First-principles data

We ran WC on ordered Ta0.5Nb0.5WS2Se2 [P-6m2] (ε_biax = +0.8% in the (0001) plane) (remark: doubtful: it includes the strain energy of another functional's geometry) and found that its energy relative to the unstrained cell is 0.196 meV/atom. We ran MACE-MPA-0+D3(BJ) (machine-learned potential) on ordered Mg0.875Zn0.125O [P2/m] (ε_biax = -3% in the (010) plane) and found that its energy relative to the unstrained cell is 20.33 meV/atom and its mean in-plane stress, positive in tension is -12.08 GPa.